First-principles data

Formula	Space group	Method	Result
Sr4CaCdAl14	I-42m	r²SCAN	density of states within about 0.4 eV of the Fermi level 0.311 states/eV per atom; energy of mixing from Sr2CaAl7 and Sr2CdAl7 in the P-4m2 structure 12.07 meV/atom
Y4CSeS2	P2/m	optPBE-vdW	density of states within about 0.4 eV of the Fermi level 0.294 states/eV per atom